{"formula": "Li₂PbMgCl₆", "sg": "#146", "xc": "r2SCAN", "V/N [Å^3/atom]": 22.7}
{"formula": "Sc6Ga2Al", "sg": "Immm", "xc": "r2SCAN", "C44 [GPa]": 44.7, "C55 [GPa]": 62.1, "C66 [GPa]": 63.6}
{"formula": "Ca₅Al₂Si₂N₈", "sg": "#60", "xc": "r2SCAN", "C11 [GPa]": 238, "C12 [GPa]": 97.4, "C13 [GPa]": 61.8, "C22 [GPa]": 253, "C23 [GPa]": 72.4, "C33 [GPa]": 282}
{"formula": "HgCd(SeCN)4", "sg": "I-4", "xc": "r2SCAN", "m_e* in the ab plane [m_0]": 1.3, "m_e*[001] [m_0]": 1.5}
{"formula": "CaYAu2", "sg": "P4/mmm", "xc": "r2SCAN", "imaginary dielectric function ε_2 (interband only) at 3 eV": 7.8, "imaginary dielectric function ε_2 (interband only) at 5 eV": 6.2}
{"formula": "YPdPt4", "sg": "F-43m", "xc": "r2SCAN", "Y-site V_zz [×10²¹ V/m²]": 0.00, "Pd-site V_zz [×10²¹ V/m²]": 0.00}
{"formula": "Ga₂Se₂S", "sg": "#9", "xc": "HSE06", "theoretical bandgap energy [eV]": 2.15}
{"formula": "TiVO4", "sg": "Cm", "xc": "r2SCAN+U", "bulk modulus B_0 [GPa]": 175}
{"formula": "ZrNb₃Sn₂C₂", "sg": "#156", "xc": "r2SCAN", "Zr 4d PDOS per atom integrated over occupied states": 3.0, "zirconium 4d band centre (filled states only, Fermi level at zero) [eV]": -2.99, "Nb 4d PDOS per atom integrated over occupied states": 4.1, "niobium 4d band centre (filled states only, Fermi level at zero) [eV]": -3.19, "Sn 5s PDOS per atom integrated over occupied states": 1.4, "tin 5s band centre (filled states only, Fermi level at zero) [eV]": -7.92}
{"formula": "Sc₂Co", "sg": "#139", "xc": "r2SCAN", "magnetic polarization J [T]": 0.20, "spin polarization of the density of states at the Fermi level [%]": 98}
{"formula": "LaInS3", "sg": "P21/m", "xc": "r2SCAN+rVV10", "conduction-band effective mass [m_0]": 1.00}
{"formula": "La6In2Ga", "sg": "P-62m", "xc": "r2SCAN", "In-site V_zz [×10²¹ V/m²]": 2.87, "(V_xx − V_yy)/V_zz at the In site": 0.00, "In quadrupolar coupling constant C_Q (absolute value) [MHz]": 53.5, "highest ν_NQR(In) [MHz]": 8.92, "Ga-site V_zz [×10²¹ V/m²]": -2.92, "(V_xx − V_yy)/V_zz at the Ga site": 0.00}